Task: estimate the PET-MAD-S 1.6 (machine-learned potential) result for Hg₂SnZnPb₄Te₈ (C2/m) (remark: doubtful: the cell and its end members may not have kept one structure).
Answer: energy of mixing from Pb2SnHgTe4 and Pb2ZnHgTe4 in the P2/m structure 4.841 meV/atom